1. Sb4Se3S3 (Pmc21), holes in the valence band: HSE06 with spin–orbit coupling Seebeck coefficient at 300 K and a carrier concentration of 1e+18 cm⁻³ 613 μV/K, Seebeck coefficient at 300 K and a carrier concentration of 1e+19 cm⁻³ 415 μV/K, Seebeck coefficient at 300 K and a carrier concentration of 1e+20 cm⁻³ 220 μV/K, Seebeck coefficient at 300 K and a carrier concentration of 1e+21 cm⁻³ 52 μV/K
2. InGa2F9 (P321), electrons: HSE06 with spin–orbit coupling Seebeck coefficient at 300 K and a carrier concentration of 1e+18 cm⁻³ -408 μV/K, Seebeck coefficient at 300 K and a carrier concentration of 1e+19 cm⁻³ -217 μV/K, Seebeck coefficient at 300 K and a carrier concentration of 1e+20 cm⁻³ -71 μV/K
3. Pd2BiLiO4 (P4/nmm), n-type conduction: r2SCAN with spin–orbit coupling (remark: The undoped crystal's own electrons and holes change the coefficient by 10 μV/K or more up to 10¹⁸ per cm³ at 600 K and up to 10¹⁹ at 900 K, and the second set's often at heavier doping and lower temperature too. Those values hang on the gap, and on giving electrons and holes the same relaxation time. r2SCAN usually makes a gap too narrow. HSE06 gives these bands a gap of 1.66 eV) Seebeck coefficient at 300 K and a carrier concentration of 1e+18 cm⁻³ -463 μV/K, Seebeck coefficient at 300 K and a carrier concentration of 1e+19 cm⁻³ -269 μV/K, Seebeck coefficient at 300 K and a carrier concentration of 1e+20 cm⁻³ -104 μV/K, Seebeck coefficient at 300 K and a carrier concentration of 1e+21 cm⁻³ -27 μV/K
4. Zn2MgO3 (Immm), holes in the valence band: HSE06 with spin–orbit coupling Seebeck coefficient at 300 K and a carrier concentration of 1e+18 cm⁻³ 672 μV/K, Seebeck coefficient at 300 K and a carrier concentration of 1e+19 cm⁻³ 474 μV/K, Seebeck coefficient at 300 K and a carrier concentration of 1e+20 cm⁻³ 282 μV/K, Seebeck coefficient at 300 K and a carrier concentration of 1e+21 cm⁻³ 130 μV/K
5. AuCsTe (Pmma), n-type conduction: r2SCAN with spin–orbit coupling Seebeck coefficient at 300 K and a carrier concentration of 1e+18 cm⁻³ -390 μV/K, Seebeck coefficient at 300 K and a carrier concentration of 1e+19 cm⁻³ -200 μV/K, Seebeck coefficient at 300 K and a carrier concentration of 1e+20 cm⁻³ -59 μV/K
6. GaInZnTe4 (I-4), n-type conduction: r2SCAN with spin–orbit coupling Seebeck coefficient at 300 K and a carrier concentration of 1e+18 cm⁻³ -452 μV/K, Seebeck coefficient at 300 K and a carrier concentration of 1e+19 cm⁻³ -260 μV/K, Seebeck coefficient at 300 K and a carrier concentration of 1e+20 cm⁻³ -102 μV/K, Seebeck coefficient at 300 K and a carrier concentration of 1e+21 cm⁻³ -40 μV/K
7. Mo2Ag2O7 (P-1), holes in the valence band: HSE06 with spin–orbit coupling Seebeck coefficient at 300 K and a carrier concentration of 1e+18 cm⁻³ 657 μV/K, Seebeck coefficient at 300 K and a carrier concentration of 1e+19 cm⁻³ 459 μV/K, Seebeck coefficient at 300 K and a carrier concentration of 1e+20 cm⁻³ 266 μV/K, Seebeck coefficient at 300 K and a carrier concentration of 1e+21 cm⁻³ 103 μV/K
8. Li3ScB2O6 (P21/c), n-type conduction: HSE06 with spin–orbit coupling Seebeck coefficient at 300 K and a carrier concentration of 1e+18 cm⁻³ -602 μV/K, Seebeck coefficient at 300 K and a carrier concentration of 1e+19 cm⁻³ -406 μV/K, Seebeck coefficient at 300 K and a carrier concentration of 1e+20 cm⁻³ -225 μV/K, Seebeck coefficient at 300 K and a carrier concentration of 1e+21 cm⁻³ -91 μV/K
9. BeMgTe2 (P-4m2), holes in the valence band: r2SCAN with spin–orbit coupling Seebeck coefficient at 300 K and a carrier concentration of 1e+18 cm⁻³ 406 μV/K, Seebeck coefficient at 300 K and a carrier concentration of 1e+19 cm⁻³ 223 μV/K, Seebeck coefficient at 300 K and a carrier concentration of 1e+20 cm⁻³ 110 μV/K, Seebeck coefficient at 300 K and a carrier concentration of 1e+21 cm⁻³ 45 μV/K
10. rhombohedral BiI3, n-type conduction: HSE06 with spin–orbit coupling Seebeck coefficient at 300 K and a carrier concentration of 1e+18 cm⁻³ -519 μV/K, Seebeck coefficient at 300 K and a carrier concentration of 1e+19 cm⁻³ -323 μV/K, Seebeck coefficient at 300 K and a carrier concentration of 1e+20 cm⁻³ -142 μV/K, Seebeck coefficient at 300 K and a carrier concentration of 1e+21 cm⁻³ -28 μV/K
11. Ca2Sb2S5 (P21/c), n-type conduction: r2SCAN with spin–orbit coupling Seebeck coefficient at 300 K and a carrier concentration of 1e+18 cm⁻³ -551 μV/K, Seebeck coefficient at 300 K and a carrier concentration of 1e+19 cm⁻³ -353 μV/K, Seebeck coefficient at 300 K and a carrier concentration of 1e+20 cm⁻³ -161 μV/K, Seebeck coefficient at 300 K and a carrier concentration of 1e+21 cm⁻³ -13 μV/K
12. BaGe2P2 (P42mc), electrons: r2SCAN with spin–orbit coupling (remark: The undoped crystal's own electrons and holes change the coefficient by 10 μV/K or more up to 10¹⁸ per cm³ at 900 K, and the second set's often at heavier doping and lower temperature too. Those values hang on the gap, and on giving electrons and holes the same relaxation time. r2SCAN usually makes a gap too narrow. HSE06 gives these bands a gap of 1.25 eV) Seebeck coefficient at 300 K and a carrier concentration of 1e+18 cm⁻³ -482 μV/K, Seebeck coefficient at 300 K and a carrier concentration of 1e+19 cm⁻³ -289 μV/K, Seebeck coefficient at 300 K and a carrier concentration of 1e+20 cm⁻³ -129 μV/K, Seebeck coefficient at 300 K and a carrier concentration of 1e+21 cm⁻³ -26 μV/K
13. VTiAgO5 (C2/c), holes in the valence band: HSE06 with spin–orbit coupling (remark: The holes are so heavy that they may hop rather than move in bands, which the calculation assumes) Seebeck coefficient at 300 K and a carrier concentration of 1e+18 cm⁻³ 762 μV/K, Seebeck coefficient at 300 K and a carrier concentration of 1e+19 cm⁻³ 563 μV/K, Seebeck coefficient at 300 K and a carrier concentration of 1e+20 cm⁻³ 365 μV/K, Seebeck coefficient at 300 K and a carrier concentration of 1e+21 cm⁻³ 162 μV/K
14. In2MgSe2S2 (R-3m), holes in the valence band: r2SCAN with spin–orbit coupling Seebeck coefficient at 300 K and a carrier concentration of 1e+18 cm⁻³ 702 μV/K, Seebeck coefficient at 300 K and a carrier concentration of 1e+19 cm⁻³ 504 μV/K, Seebeck coefficient at 300 K and a carrier concentration of 1e+20 cm⁻³ 311 μV/K, Seebeck coefficient at 300 K and a carrier concentration of 1e+21 cm⁻³ 128 μV/K
15. Pd3NiZrHf2As4 (Pm), n-type conduction: r2SCAN with spin–orbit coupling (remark: The undoped crystal's own electrons and holes change the coefficient by 10 μV/K or more up to 10²⁰ per cm³ at 300 K, up to 10²¹ at 600 K and up to 10²¹ at 900 K, and the second set's often at heavier doping and lower temperature too. Those values, of which some even have their sign reversed, hang on the overlap, and on giving electrons and holes the same relaxation time. r2SCAN can close a real gap. HSE06 gives these bands no gap) Seebeck coefficient at 300 K and a carrier concentration of 1e+18 cm⁻³ -5 μV/K, Seebeck coefficient at 300 K and a carrier concentration of 1e+19 cm⁻³ -5 μV/K, Seebeck coefficient at 300 K and a carrier concentration of 1e+20 cm⁻³ -10 μV/K, Seebeck coefficient at 300 K and a carrier concentration of 1e+21 cm⁻³ -25 μV/K
16. ZnBaSi (P63/mmc), n-type conduction: r2SCAN with spin–orbit coupling (remark: The undoped crystal's own electrons and holes change the coefficient by 10 μV/K or more up to 10²¹ per cm³ at 300 K, up to 10²¹ at 600 K and up to 10²¹ at 900 K, and the second set's often at heavier doping and lower temperature too. Those values, of which some even have their sign reversed, hang on the overlap, and on giving electrons and holes the same relaxation time. r2SCAN can close a real gap. HSE06 gives these bands no gap) Seebeck coefficient at 300 K and a carrier concentration of 1e+18 cm⁻³ -2 μV/K, Seebeck coefficient at 300 K and a carrier concentration of 1e+19 cm⁻³ -2 μV/K, Seebeck coefficient at 300 K and a carrier concentration of 1e+20 cm⁻³ -2 μV/K, Seebeck coefficient at 300 K and a carrier concentration of 1e+21 cm⁻³ -3 μV/K
17. Ca4NF5 (Immm), n-type conduction: r2SCAN with spin–orbit coupling Seebeck coefficient at 300 K and a carrier concentration of 1e+18 cm⁻³ -418 μV/K, Seebeck coefficient at 300 K and a carrier concentration of 1e+19 cm⁻³ -226 μV/K, Seebeck coefficient at 300 K and a carrier concentration of 1e+20 cm⁻³ -76 μV/K
18. CaB6 (Pm-3m), holes in the valence band: HSE06 with spin–orbit coupling Seebeck coefficient at 300 K and a carrier concentration of 1e+18 cm⁻³ 479 μV/K, Seebeck coefficient at 300 K and a carrier concentration of 1e+19 cm⁻³ 284 μV/K, Seebeck coefficient at 300 K and a carrier concentration of 1e+20 cm⁻³ 115 μV/K, Seebeck coefficient at 300 K and a carrier concentration of 1e+21 cm⁻³ 36 μV/K
19. ZrSe5 (Cmcm), n-type conduction: r2SCAN with spin–orbit coupling (remark: The undoped crystal's own electrons and holes change the coefficient by 10 μV/K or more up to 10¹⁸ per cm³ at 300 K, up to 10¹⁹ at 600 K and up to 10²⁰ at 900 K, and the second set's often at heavier doping and lower temperature too. Those values hang on the gap, and on giving electrons and holes the same relaxation time. r2SCAN usually makes a gap too narrow. HSE06 gives these bands a gap of 0.19 eV) Seebeck coefficient at 300 K and a carrier concentration of 1e+18 cm⁻³ -218 μV/K, Seebeck coefficient at 300 K and a carrier concentration of 1e+19 cm⁻³ -209 μV/K, Seebeck coefficient at 300 K and a carrier concentration of 1e+20 cm⁻³ -75 μV/K, Seebeck coefficient at 300 K and a carrier concentration of 1e+21 cm⁻³ -16 μV/K
20. InAgTe2 (Pna21), n-type conduction: HSE06 with spin–orbit coupling Seebeck coefficient at 300 K and a carrier concentration of 1e+18 cm⁻³ -190 μV/K, Seebeck coefficient at 300 K and a carrier concentration of 1e+19 cm⁻³ -62 μV/K
21. Al3BC (P63/mmc), n-type conduction: HSE06 with spin–orbit coupling Seebeck coefficient at 300 K and a carrier concentration of 1e+18 cm⁻³ -438 μV/K, Seebeck coefficient at 300 K and a carrier concentration of 1e+19 cm⁻³ -245 μV/K, Seebeck coefficient at 300 K and a carrier concentration of 1e+20 cm⁻³ -90 μV/K, Seebeck coefficient at 300 K and a carrier concentration of 1e+21 cm⁻³ -30 μV/K
22. Li2W2O7 (P-1), holes: r2SCAN with spin–orbit coupling (remark: The holes are so heavy that they may hop rather than move in bands, which the calculation assumes) Seebeck coefficient at 300 K and a carrier concentration of 1e+18 cm⁻³ 752 μV/K, Seebeck coefficient at 300 K and a carrier concentration of 1e+19 cm⁻³ 553 μV/K, Seebeck coefficient at 300 K and a carrier concentration of 1e+20 cm⁻³ 355 μV/K, Seebeck coefficient at 300 K and a carrier concentration of 1e+21 cm⁻³ 157 μV/K
23. TaCaBaN3 (Cmcm), n-type conduction: r2SCAN with spin–orbit coupling Seebeck coefficient at 300 K and a carrier concentration of 1e+18 cm⁻³ -482 μV/K, Seebeck coefficient at 300 K and a carrier concentration of 1e+19 cm⁻³ -289 μV/K, Seebeck coefficient at 300 K and a carrier concentration of 1e+20 cm⁻³ -123 μV/K, Seebeck coefficient at 300 K and a carrier concentration of 1e+21 cm⁻³ -33 μV/K
24. NH4BAsO4F (Cc), holes in the valence band: HSE06 with spin–orbit coupling (remark: The holes are so heavy that they may hop rather than move in bands, which the calculation assumes) Seebeck coefficient at 300 K and a carrier concentration of 1e+18 cm⁻³ 808 μV/K, Seebeck coefficient at 300 K and a carrier concentration of 1e+19 cm⁻³ 610 μV/K, Seebeck coefficient at 300 K and a carrier concentration of 1e+20 cm⁻³ 412 μV/K, Seebeck coefficient at 300 K and a carrier concentration of 1e+21 cm⁻³ 215 μV/K